Calculated properties

Formula  Case  Functional  Remark  Total spin magnetic moment (q = +2) [μB]  Cl–C bond length, the shortest bond of the Cl atom, in charge state +2 [Å]  IAO charge on the chlorine atom (q = +2) [e]
C dangling bond (backed by three Si, a C adatom over a second-layer C) with added Cl near the interface of SiO2 on the polar faces of 4H-SiC  0.4 Å into the amorphous SiO2 from interface 1, the Si face, (0001), of 4H-SiC against SiO2  HSE06  one site in one model; the passivant also bonds to other atoms; the defect moves or rebonds away from this site  0.00  1.828  0.22